Simulation summary

We ran HSE06 on Cu<sub>2</sub>NiGeO<sub>5</sub> (C2/m) and found that its highest spin magnetic moment among all atomic sites is 1.734 Bohr magnetons. We ran PBEsol on K substituting for Ra in Ra2ZrSnO6 (Fm-3m) (1 in 8) and found that its highest spin magnetic moment among all atomic sites is 0.043 Bohr magnetons.